Relaxed structures from a DFT study of these cases:
- W on Zn's site with added H near the interface of amorphous Al2O3 on amorphous InGaZn4O7
- W on Zn's site near the interface of amorphous Al2O3 on amorphous InGaZn4O7

They can include metastable forms and reference structures, such as a clean host or a free molecule. Learned potentials proposed many of the starting structures, and made any amorphous part.

A periodic cell (Al52Ga11In11O155WZn43, charge +2), relaxed in r2SCAN:
273
Lattice="11 0 0 0 11 0 0 0 25.5228" pbc="T T T"
Al 3.655 1.389 0.042
Zn 3.593 4.435 0.043
Zn 0.585 1.379 0.199
O 5.557 3.963 0.172
O 8.574 7.76 0.164
Al 10.706 4.607 0.348
Zn 2.257 7.015 0.405
Zn 10.527 7.93 0.423
Zn 5.111 8.666 0.375
Ga 6.673 0.517 0.518
O 7.02 9.745 0.581
In 7.569 5.824 0.655
O 3.234 8.883 0.797
Zn 8.636 2.337 1.414
O 2.999 5.621 1.442
O 6.026 7.209 1.418
O 3.968 1.907 1.704
O 10.436 1.581 1.818
O 6.893 1.387 2.125
O 7.767 4.007 2.062
O 10.855 4.492 2.143
O 0.894 7.625 2.075
In 7.752 8.459 2.115
In 5.716 3.21 2.266
Zn 4.477 6.535 2.368
Zn 1.358 5.715 2.575
O 8.729 6.626 2.578
Zn 2.377 8.916 2.631
Zn 10.702 10.91 2.765
Ga 3.057 0.971 3.037
O 9.54 9.371 2.954
O 1.67 10.701 3.024
Zn 0.332 2.795 3.161
O 4.88 4.886 3.31
Zn 10.479 7.675 3.479
In 8.943 4.832 3.635
O 3.801 7.909 3.62
O 6.952 9.577 3.658
Zn 6.321 0.611 3.828
O 2.156 2.438 3.806
O 4.405 10.982 3.801
O 5.46 2.502 4.386
O 1.933 5.471 4.449
Zn 5.253 8.973 4.431
In 3.424 3.866 4.624
Ga 8.654 10.007 4.604
O 10.183 3.372 4.705
O 10.28 0.168 4.774
Zn 5.736 5.773 4.814
O 0.939 8.39 4.802
O 9.947 6.329 5.06
Zn 2.611 7.295 5.061
Zn 1.056 10.352 5.115
O 7.556 5.023 5.272
O 7.66 0.426 5.351
O 6.345 7.396 5.57
Zn 4.317 0.569 5.666
In 0.354 4.844 5.753
O 8.903 8.653 5.846
Zn 9.406 1.593 5.852
Ga 8.119 6.867 5.918
O 2.449 0.274 6.135
In 6.431 3.257 6.147
O 4.633 4.675 6.069
O 5.012 9.76 6.213
In 10.773 7.972 6.535
O 1.785 3.618 6.676
O 3.253 7.707 6.834
Zn 6.639 10.754 6.885
Zn 1.509 1.681 6.952
O 5.413 1.447 7.062
O 8.162 2.45 7.12
Zn 5.331 8.121 7.214
Zn 2.86 9.621 7.311
O 0.814 9.478 7.44
O 10.69 1.5 7.54
O 0.513 6.192 7.467
O 8.65 6.829 7.762
Zn 4.639 5.114 7.943
O 6.191 3.998 8.206
Zn 2.291 6.834 8.22
O 6.754 9.598 8.433
Zn 4.177 1.182 8.539
Zn 9.657 2.845 8.462
Ga 1.928 3.852 8.532
O 5.581 6.743 8.531
Zn 10.998 10.831 8.496
Zn 6.887 2.241 8.688
O 2.506 2.113 8.833
Zn 7.253 5.585 8.761
O 3.808 10.293 8.904
Zn 10.207 5.736 8.955
O 3.076 5.165 9.089
O 8.769 4.438 9.245
In 8.278 8.399 9.185
O 0.385 4.033 9.492
O 9.483 10.072 9.616
O 5.622 1.359 9.933
O 2.16 7.738 9.873
Zn 5.615 10.185 10.001
O 8.539 1.964 10.054
O 1.108 10.963 10.146
O 10.204 7.073 10.418
Zn 5.487 7.237 10.389
O 7.465 7.03 10.529
In 2.781 9.581 10.624
Ga 8.436 0.254 10.676
In 2.04 1.697 10.901
Ga 8.337 3.654 10.907
Zn 3.405 5.124 11.106
Ga 0.897 7.239 11.066
O 4.685 8.818 11.192
Zn 10.806 10.01 11.21
Ga 5.284 2.513 11.323
O 6.559 3.852 11.279
O 7.089 10.264 11.313
O 3.551 3.186 11.367
Zn 0.293 4.322 11.462
O 3.237 0.24 11.854
O 9.456 4.742 11.878
O 4.839 6.136 11.935
O 1.623 5.76 12.018
Zn 8.803 6.778 11.958
O 0.485 2.477 12.127
O 0.917 8.763 12.091
O 9.523 0.054 12.202
Zn 6.279 5.154 12.727
Zn 4.839 7.913 12.942
Ga 9.993 1.618 13.026
Zn 7.689 9.695 13.037
O 5.385 1.708 13.061
O 8.38 2.496 13.164
Al 3.975 0.559 13.376
O 8.966 8.275 13.508
O 7.837 5.96 13.668
Zn 9.021 4.412 13.786
Al 2.068 6.187 13.79
O 3.126 7.599 13.844
Zn 10.881 8.546 13.774
O 3.021 1.909 14.018
Zn 1.235 2.671 14.095
O 2.793 4.533 14.103
O 6.342 8.472 14.111
W 4.292 3.369 14.283
O 6.333 3.901 14.326
Ga 6.959 1.957 14.361
O 0.51 6.79 14.392
O 4.193 10.126 14.405
O 10.977 1.174 14.459
O 10.697 3.924 14.481
O 7.121 10.916 14.645
Al 7.752 7.392 14.812
O 1.243 9.661 14.792
Al 2.864 8.974 14.926
Al 5.791 9.806 15.327
O 5.199 2.114 15.471
Al 0.283 10.914 15.585
O 4.586 4.64 15.822
O 8.02 1.85 15.948
Al 6.379 4.874 15.876
O 6.548 6.591 15.989
O 9.648 10.194 15.962
Al 8.144 0.115 16.149
O 2.236 6.092 16.132
Al 0.532 6.729 16.144
Al 10.855 3.843 16.191
O 9.038 7.381 16.238
O 1.559 3.217 16.257
Al 2.85 4.426 16.311
O 3.235 8.473 16.584
O 6.75 9.008 16.684
O 5.289 10.916 16.744
O 7.847 4.398 16.755
O 10.593 5.45 16.86
O 0.924 0.511 17.03
Al 5.007 1.6 17.136
O 0.44 8.258 17.077
Al 9.728 8.798 17.069
O 10.036 2.879 17.321
Al 8.161 2.719 17.516
Al 8.898 5.69 17.508
Al 3.413 6.561 17.532
Al 1.639 1.957 17.57
Al 6.441 7.482 17.653
Al 1.999 8.82 17.848
O 7.768 0.058 17.883
O 3.378 1.601 17.875
O 6.224 2.598 18.038
O 3.147 4.746 18.007
Al 6.194 10.219 18.103
O 5.041 6.501 18.247
O 7.76 6.645 18.507
O 2.423 7.341 18.687
O 9.541 9.476 18.695
O 2.319 10.169 18.875
O 1.201 2.947 18.967
O 5.824 8.772 19.007
O 8.818 2.019 19.128
O 9.26 4.69 19.068
Al 10.281 3.164 19.152
Al 8.998 0.236 19.287
Al 3.439 0.482 19.308
O 5.221 0.288 19.358
Al 2.572 4.2 19.601
Al 5.816 3.139 19.674
O 6.496 4.747 19.994
Al 5.231 5.978 19.984
O 4.016 3.081 20.107
O 1.159 5.362 20.06
Al 8.195 5.682 20.11
Al 10.046 8.596 20.111
O 0.77 8.507 20.18
O 10.727 0.338 20.27
Al 2.004 7.045 20.376
O 9.319 7.092 20.435
Al 1.246 10.235 20.457
O 3.624 5.602 20.596
Al 5.026 8.675 20.59
O 7.824 10.826 20.589
O 2.511 0.513 20.824
Al 6.202 0.412 20.959
O 10.576 3.104 20.968
O 3.311 8.387 21.009
O 6.039 2.159 21.134
O 5.872 7.186 21.135
Al 0.586 4.463 21.442
O 5.334 10.02 21.65
Al 10.795 1.5 21.699
O 9.597 9.255 21.692
Al 4.396 2.656 21.85
O 2.21 3.846 22
O 8.42 5.585 21.991
O 1.862 6.672 22.153
Al 9.063 7.328 22.186
Al 8.463 10.525 22.263
O 0.995 10.153 22.385
Al 3.329 5.373 22.497
Al 2.408 0.387 22.615
O 9.286 1.175 22.55
O 4.058 1.18 22.762
O 4.758 4.127 22.802
Al 3.008 8.109 22.781
O 1.129 1.69 22.944
O 6.866 0.381 22.959
O 10.809 4.874 22.985
O 7.66 7.992 22.971
O 4.252 6.864 23.141
Al 6.013 7.249 23.054
Al 8.973 4.633 23.339
O 10.47 7.532 23.279
O 7.579 3.425 23.394
Al 10.652 9.357 23.388
Al 5.1 10.586 23.397
O 3.297 9.889 23.504
Al 7.934 1.712 23.555
Al 0.852 6.392 23.68
Al 1.699 3.317 23.767
O 8.985 9.985 23.929
Al 6.072 4.263 23.998
O 2.322 5.125 24.081
O 5.787 8.897 24.087
O 6.59 5.921 24.175
O 1.974 7.9 24.244
Al 7.723 8.905 24.556
O 3.091 2.776 24.73
Al 2.149 9.611 25.028
O 5.08 0.44 25.09
O 0.454 3.206 25.112
O 9.095 4.755 25.129
O 0.326 9.571 25.102
O 8.026 1.508 25.277
O 0.369 6.175 25.437
O 2.205 0.369 25.494

A periodic cell (Al52Ga11In11O155WZn43, charge +2), relaxed in r2SCAN:
273
Lattice="11 0 0 0 11 0 0 0 25.5228" pbc="T T T"
Al 3.632 1.372 0.042
Zn 3.571 4.404 0.054
Zn 0.562 1.344 0.199
O 5.525 3.915 0.173
O 8.569 7.766 0.178
Al 10.692 4.587 0.355
Zn 2.252 6.985 0.388
Zn 10.522 7.914 0.438
Zn 5.099 8.652 0.389
Ga 6.647 0.511 0.519
O 7.005 9.74 0.59
In 7.566 5.826 0.675
O 3.218 8.86 0.794
Zn 8.619 2.32 1.411
O 2.992 5.606 1.443
O 6.016 7.209 1.434
O 3.954 1.895 1.701
O 10.422 1.565 1.821
O 6.877 1.372 2.126
O 7.761 3.99 2.061
O 10.854 4.472 2.148
O 0.883 7.608 2.088
In 7.746 8.456 2.131
In 5.711 3.202 2.27
Zn 4.468 6.522 2.376
Zn 1.358 5.697 2.583
O 8.702 6.604 2.573
Zn 2.373 8.897 2.624
Zn 10.675 10.898 2.762
Ga 3.053 0.962 3.032
O 9.539 9.35 2.981
O 1.661 10.688 3.014
Zn 0.332 2.773 3.167
O 4.875 4.878 3.316
Zn 10.487 7.663 3.505
In 8.95 4.811 3.631
O 3.797 7.905 3.621
O 6.957 9.583 3.673
Zn 6.313 0.617 3.847
O 2.153 2.414 3.825
O 4.393 10.98 3.815
O 5.469 2.505 4.386
Zn 5.259 8.96 4.431
O 1.947 5.45 4.451
In 3.441 3.839 4.642
Ga 8.654 10.003 4.633
O 10.196 3.359 4.714
O 10.286 0.164 4.786
Zn 5.745 5.76 4.816
O 0.954 8.398 4.833
O 9.961 6.328 5.043
Zn 1.081 10.358 5.041
Zn 2.619 7.276 5.066
O 7.565 5.008 5.261
O 7.665 0.434 5.365
O 6.364 7.388 5.562
Zn 4.28 0.535 5.685
In 0.377 4.815 5.752
Zn 9.413 1.582 5.884
Ga 8.14 6.845 5.892
O 8.917 8.657 5.887
O 4.645 4.671 6.084
O 2.415 0.213 6.173
In 6.439 3.251 6.163
O 5.018 9.747 6.208
In 10.8 7.964 6.563
O 1.826 3.562 6.684
O 3.262 7.67 6.839
Zn 1.483 1.65 6.939
Zn 6.614 10.789 6.89
O 5.382 1.458 7.045
O 8.188 2.474 7.135
Zn 5.313 8.107 7.201
O 0.569 6.151 7.437
Zn 2.839 9.575 7.353
O 10.696 1.463 7.581
O 0.843 9.346 7.641
O 8.684 6.791 7.723
Zn 4.66 5.127 7.956
O 6.222 4.03 8.217
Zn 2.318 6.786 8.238
O 6.727 9.667 8.45
Zn 4.199 1.16 8.547
Zn 9.685 2.857 8.508
Ga 1.96 3.805 8.536
O 5.576 6.761 8.54
Zn 0.032 10.807 8.562
Zn 6.958 2.318 8.737
Zn 7.282 5.598 8.812
Zn 10.233 5.711 8.908
O 3.834 10.272 8.912
O 2.566 2.11 8.957
In 8.282 8.445 9.008
O 3.127 5.067 9.161
O 8.789 4.456 9.338
O 0.387 3.985 9.443
O 9.444 10.075 9.607
O 5.624 1.458 9.934
O 2.431 7.572 9.946
O 8.546 2.02 10.058
Zn 5.627 10.211 10.057
O 1.101 10.909 10.227
O 10.412 7.11 10.254
O 7.512 7.083 10.401
Zn 5.519 7.284 10.396
In 2.792 9.542 10.619
Ga 8.465 0.303 10.68
In 2.051 1.632 10.954
Ga 8.424 3.672 11.054
Ga 1.042 7.203 11.057
Zn 3.446 5.211 11.156
Zn 10.702 9.83 11.231
Ga 5.394 2.548 11.349
O 4.727 8.831 11.258
O 6.625 3.903 11.376
Zn 0.359 4.348 11.383
O 7.029 10.5 11.391
O 3.447 0.269 11.727
Zn 8.947 6.931 11.695
O 3.717 3.243 11.78
O 9.564 4.91 11.864
O 4.939 6.14 11.975
O 1.134 8.779 12.004
O 9.657 0.22 12.092
O 1.65 5.724 12.084
O 0.616 2.571 12.171
O 9.297 8.579 12.699
Zn 6.444 5.256 12.793
O 8.441 2.592 12.937
Ga 10.077 1.737 12.96
Zn 4.761 7.864 12.979
Zn 7.727 9.669 12.976
O 5.453 1.682 13.246
Al 4.043 0.428 13.319
Zn 10.964 8.665 13.646
O 7.935 6.157 13.681
Zn 9.626 5.252 13.794
W 4.169 3.269 13.946
O 3.012 7.548 13.867
O 3.03 1.685 14.031
O 2.91 4.558 14.025
Al 1.917 6.151 13.951
O 6.386 8.445 14.093
Ga 7.132 2.239 14.165
Zn 1.283 2.619 14.195
O 0.197 6.781 14.196
O 10.957 1.214 14.438
O 6.112 3.962 14.428
O 4.201 10.019 14.375
O 10.764 3.945 14.469
O 7.184 10.85 14.57
O 1.244 9.674 14.796
Al 7.611 7.386 14.937
Al 2.842 8.914 14.952
Al 5.816 9.846 15.256
Al 0.298 10.969 15.564
O 7.844 1.936 15.842
O 1.776 5.882 15.85
O 4.367 3.023 15.92
O 9.108 7.764 15.85
Al 8.12 0.208 16.04
Al 0.172 6.774 16.003
O 9.662 10.371 15.975
Al 6.044 4.933 16.05
O 4.36 5.549 16.071
O 1.556 3.21 16.233
Al 10.848 3.901 16.196
O 6.703 6.56 16.173
Al 2.919 4.432 16.264
O 5.325 0.191 16.564
O 3.193 8.349 16.581
O 10.208 5.498 16.72
O 6.511 9.025 16.692
O 7.5 4.299 16.943
O 0.891 0.547 17.027
O 0.375 8.227 17.046
Al 9.729 8.932 17.005
Al 4.814 1.782 17.129
O 9.893 2.965 17.273
Al 8 2.636 17.531
Al 3.592 6.501 17.468
Al 1.609 1.977 17.568
Al 8.683 5.419 17.647
O 7.737 0.094 17.779
Al 6.459 7.539 17.788
Al 1.946 8.654 17.86
O 3.281 1.549 17.968
O 3.071 4.731 17.988
Al 6.108 10.313 18.013
O 6.128 2.509 18.113
O 5.091 6.563 18.433
O 7.825 6.669 18.543
O 2.45 7.188 18.633
O 9.472 9.449 18.677
O 2.269 10.061 18.828
O 1.099 2.963 18.927
O 5.921 8.86 19.046
O 8.781 1.962 19.095
Al 10.215 3.106 19.149
O 9.182 4.609 19.175
O 5.146 0.236 19.333
Al 8.954 0.188 19.26
Al 3.371 0.364 19.29
Al 2.518 4.197 19.572
Al 5.754 3.136 19.716
O 3.963 3.113 20.12
O 6.474 4.729 20.055
O 1.124 5.322 20.077
Al 5.206 5.958 20.099
O 0.74 8.439 20.102
Al 10.006 8.534 20.08
O 10.688 0.292 20.248
Al 8.17 5.665 20.207
Al 2.022 6.979 20.348
Al 1.195 10.169 20.425
O 9.334 7.027 20.489
O 3.578 5.593 20.634
Al 5.035 8.666 20.579
O 7.778 10.819 20.566
O 2.458 0.441 20.797
Al 6.147 0.385 20.927
O 10.546 3.051 20.966
O 3.307 8.353 20.978
O 5.961 2.122 21.143
O 5.876 7.192 21.181
Al 0.552 4.41 21.448
Al 10.763 1.448 21.689
O 9.551 9.218 21.661
O 5.292 10.011 21.653
Al 4.313 2.647 21.861
O 2.178 3.803 22.027
O 8.365 5.584 22.056
O 1.832 6.666 22.148
Al 9.041 7.326 22.22
Al 8.425 10.499 22.242
O 0.959 10.093 22.354
O 9.248 1.146 22.53
Al 3.29 5.355 22.522
Al 2.368 0.338 22.592
O 3.994 1.159 22.756
O 4.727 4.112 22.813
Al 2.976 8.091 22.762
O 1.091 1.636 22.94
O 6.839 0.352 22.961
O 10.775 4.851 22.982
O 7.637 7.981 23.007
O 4.221 6.851 23.148
Al 5.985 7.247 23.096
O 10.447 7.523 23.3
O 7.555 3.401 23.403
Al 8.951 4.606 23.366
Al 10.63 9.34 23.394
Al 5.072 10.574 23.396
O 3.261 9.867 23.493
Al 7.907 1.683 23.552
Al 0.826 6.377 23.68
Al 1.662 3.281 23.775
O 8.971 9.974 23.912
Al 6.046 4.244 24.011
O 2.286 5.106 24.091
O 5.755 8.891 24.098
O 6.547 5.907 24.213
O 1.95 7.882 24.243
Al 7.712 8.909 24.572
O 3.054 2.755 24.734
Al 2.132 9.589 25.029
O 5.058 0.431 25.083
O 0.416 3.176 25.109
O 9.078 4.74 25.145
O 0.309 9.564 25.102
O 8.013 1.484 25.275
O 0.35 6.157 25.442
O 2.189 0.344 25.509

A periodic cell (Al52Ga11In11O155WZn43, charge +2), relaxed in r2SCAN:
273
Lattice="11 0 0 0 11 0 0 0 25.5228" pbc="T T T"
Al 3.628 1.363 0.045
Zn 3.578 4.404 0.043
Zn 0.561 1.341 0.19
O 5.533 3.92 0.166
O 8.557 7.754 0.169
Al 10.683 4.587 0.349
Zn 2.254 6.963 0.364
Zn 10.514 7.908 0.422
Zn 5.092 8.637 0.385
Ga 6.644 0.498 0.516
O 6.996 9.727 0.592
In 7.555 5.815 0.663
O 3.209 8.842 0.785
Zn 8.629 2.303 1.407
O 2.997 5.602 1.44
O 6.017 7.199 1.435
O 3.968 1.88 1.704
O 10.433 1.553 1.826
O 6.885 1.359 2.125
O 7.771 3.977 2.058
O 10.858 4.467 2.143
O 0.88 7.598 2.087
In 7.752 8.448 2.13
In 5.723 3.188 2.261
Zn 4.471 6.509 2.377
Zn 1.364 5.692 2.58
O 8.707 6.598 2.57
Zn 2.369 8.879 2.616
Zn 10.697 10.892 2.78
Ga 3.074 0.95 3.04
O 9.549 9.347 2.992
O 1.683 10.678 3.033
Zn 0.351 2.767 3.163
O 4.888 4.859 3.31
Zn 10.496 7.656 3.503
In 8.974 4.801 3.619
O 3.808 7.9 3.619
O 6.973 9.579 3.679
O 2.172 2.401 3.837
O 4.417 10.97 3.828
Zn 6.349 0.607 3.853
O 5.49 2.482 4.4
Zn 5.253 8.984 4.409
O 1.964 5.444 4.451
In 3.457 3.834 4.644
Ga 8.678 9.988 4.645
O 10.227 3.354 4.716
O 10.32 0.151 4.806
Zn 5.785 5.736 4.795
O 0.985 8.406 4.83
O 9.979 6.329 5.04
Zn 2.636 7.27 5.067
Zn 1.131 10.365 5.064
O 7.595 4.986 5.259
O 7.687 0.41 5.39
O 6.407 7.371 5.524
Zn 4.328 0.546 5.693
In 0.397 4.811 5.759
Zn 9.451 1.562 5.899
Ga 8.18 6.832 5.893
O 8.944 8.653 5.913
O 4.675 4.663 6.078
O 2.469 0.216 6.214
In 6.478 3.235 6.154
O 5.033 9.73 6.226
In 10.845 7.99 6.56
O 1.861 3.566 6.708
O 3.288 7.663 6.843
Zn 1.502 1.653 6.942
Zn 6.649 10.727 6.91
O 5.431 1.421 7.082
O 8.235 2.475 7.129
Zn 5.338 8.038 7.119
O 0.592 6.169 7.427
Zn 2.903 9.572 7.394
O 10.734 1.445 7.618
O 0.892 9.368 7.648
O 8.689 6.765 7.735
Zn 4.668 5.071 7.957
O 6.246 4.002 8.209
Zn 2.335 6.783 8.239
Zn 9.719 2.846 8.522
O 5.601 6.718 8.49
O 6.79 9.595 8.477
Zn 4.211 1.158 8.56
Ga 1.997 3.8 8.563
Zn 0.088 10.801 8.625
Zn 6.997 2.288 8.711
Zn 7.308 5.564 8.8
Zn 10.249 5.707 8.88
O 2.597 2.108 9.003
O 3.907 10.238 9.012
In 8.408 8.424 9.053
O 3.162 5.081 9.196
O 8.821 4.443 9.345
O 0.411 4.02 9.43
O 9.492 10.1 9.675
O 5.662 1.462 9.933
O 2.381 7.603 9.933
Zn 5.672 10.284 10.015
O 8.544 2.014 10.07
O 10.354 7.15 10.211
Zn 5.583 7.5 10.189
O 1.162 10.9 10.294
O 7.483 7.065 10.414
Ga 8.475 0.31 10.734
In 2.834 9.502 10.728
In 2.101 1.629 11.015
Ga 0.986 7.23 11.037
Ga 8.449 3.676 11.06
Zn 3.393 5.199 11.195
Ga 5.453 2.582 11.329
O 6.638 3.995 11.317
Zn 10.739 9.925 11.346
Zn 0.361 4.377 11.369
O 4.686 8.536 11.409
O 7.023 10.441 11.374
O 3.736 3.233 11.709
Zn 8.931 6.946 11.713
O 3.518 0.24 11.762
O 9.57 4.948 11.875
O 1.11 8.759 12.048
O 0.607 2.604 12.128
O 1.633 5.77 12.08
O 9.632 0.273 12.172
O 9.292 8.586 12.725
Zn 6.59 5.252 12.808
O 4.639 5.457 12.782
O 8.413 2.61 12.899
Ga 10.09 1.823 13.023
Zn 7.696 9.648 12.998
Zn 4.772 7.588 13.116
O 5.525 1.772 13.177
Al 4.098 0.56 13.346
O 7.973 6.226 13.683
Zn 10.94 8.603 13.706
O 3.116 1.944 13.826
W 4.259 3.537 13.805
Zn 9.678 5.32 13.817
O 2.992 7.577 13.897
Al 1.952 6.148 13.996
O 6.328 8.42 14.106
Ga 7.135 2.252 14.165
Zn 1.316 2.747 14.162
O 2.581 4.452 14.207
O 0.222 6.708 14.293
O 0.094 1.22 14.39
O 4.165 10.125 14.385
O 10.552 3.81 14.471
O 6.172 3.973 14.451
O 7.145 10.826 14.562
O 1.204 9.662 14.803
Al 2.83 8.982 14.941
Al 7.598 7.421 14.966
Al 5.762 9.854 15.262
Al 0.289 10.986 15.555
O 7.836 1.921 15.829
O 4.269 2.985 15.811
O 9.079 7.793 15.873
Al 8.08 0.189 16.034
O 4.365 5.47 15.971
O 1.897 6.015 16.015
O 9.643 10.395 15.952
Al 6.063 4.938 16.065
Al 0.251 6.742 16.113
Al 10.734 3.812 16.19
Al 2.895 4.339 16.186
O 6.687 6.564 16.165
O 1.444 3.209 16.268
O 5.307 0.199 16.565
O 3.204 8.436 16.565
O 10.211 5.462 16.72
O 6.501 9.038 16.682
O 7.503 4.288 16.946
O 0.859 0.525 17.044
Al 9.73 8.96 17.001
Al 4.758 1.806 17.054
O 0.367 8.246 17.075
O 9.828 2.906 17.317
Al 3.479 6.439 17.362
Al 7.95 2.601 17.547
Al 1.556 1.97 17.581
Al 8.674 5.419 17.656
O 7.712 0.122 17.78
Al 6.406 7.537 17.77
O 3.248 1.555 17.94
O 3.079 4.659 17.935
Al 1.968 8.68 17.852
Al 6.08 10.326 18.013
O 6.067 2.522 18.067
O 5.023 6.538 18.342
O 7.773 6.657 18.534
O 2.428 7.182 18.599
O 9.452 9.471 18.673
O 2.268 10.073 18.842
O 1.059 2.942 18.953
O 5.869 8.853 19.021
O 8.705 1.976 19.156
Al 10.165 3.098 19.182
O 9.169 4.624 19.187
O 5.129 0.24 19.341
Al 8.927 0.198 19.274
Al 3.358 0.396 19.288
Al 2.496 4.181 19.526
Al 5.713 3.126 19.691
O 6.433 4.724 20.021
Al 5.167 5.961 20.024
O 3.926 3.09 20.111
O 1.112 5.31 20.057
O 0.725 8.441 20.1
Al 9.991 8.546 20.071
O 10.67 0.3 20.247
Al 8.127 5.675 20.2
Al 2.009 6.971 20.32
Al 1.186 10.173 20.42
O 9.29 7.048 20.469
O 3.556 5.585 20.602
Al 5.007 8.667 20.566
O 7.752 10.796 20.57
O 2.44 0.457 20.798
Al 6.127 0.384 20.933
O 10.518 3.052 20.991
O 3.283 8.351 20.963
O 5.939 2.124 21.128
O 5.851 7.179 21.137
Al 0.55 4.405 21.441
Al 10.751 1.443 21.698
O 9.548 9.223 21.661
O 5.276 10 21.653
Al 4.292 2.644 21.853
O 2.168 3.797 22.034
O 8.353 5.586 22.044
O 1.818 6.654 22.13
Al 9.028 7.328 22.205
Al 8.405 10.488 22.244
O 0.948 10.096 22.349
O 9.234 1.131 22.533
Al 3.28 5.351 22.501
Al 2.357 0.339 22.59
Al 2.957 8.086 22.744
O 3.983 1.157 22.759
O 4.713 4.107 22.806
O 6.82 0.353 22.957
O 1.08 1.632 22.953
O 10.77 4.857 22.974
O 7.617 7.987 22.98
O 4.209 6.851 23.123
Al 5.97 7.241 23.066
O 10.432 7.52 23.292
O 7.55 3.4 23.393
Al 8.948 4.605 23.35
Al 10.616 9.338 23.384
Al 5.058 10.567 23.395
Al 7.895 1.681 23.547
O 3.249 9.863 23.488
Al 0.813 6.374 23.665
Al 1.658 3.281 23.777
O 8.953 9.963 23.913
Al 6.04 4.244 23.993
O 2.286 5.109 24.088
O 5.746 8.883 24.096
O 6.533 5.91 24.195
O 1.938 7.877 24.228
Al 7.693 8.894 24.564
O 3.044 2.75 24.748
Al 2.124 9.58 25.023
O 5.052 0.422 25.084
O 0.407 3.175 25.107
O 9.071 4.74 25.134
O 0.3 9.559 25.093
O 8.004 1.48 25.271
O 0.345 6.155 25.434
O 2.186 0.332 25.52
